Simulation summary

| crystal | system | method | remark | standard deviation σ of the entire In, Ga and H hyperfine pattern in ESR [mT] | rms width of the whole ESR spectrum from In, Ga and H hyperfine coupling with the dominant nucleus omitted [mT] | normalized participation ratio of the spin density (~170-atom cell) |
|---|---|---|---|---|---|---|
| InGaZnO4 in the amorphous state | O vacancy (charge +1; the missing O was bonded to 1 In, 1 Ga and 1 Zn; nearest metals Ga at 1.7 Å, Zn at 2.1 Å, In at 2.4 Å, Zn at 3.0 Å and Ga at 3.5 Å) | LAK on r2SCAN geometries | not checked against measurements; a learned potential made the glass; this form is never the stable one in HSE06 | 88.8 | 13.6 | 0.036 |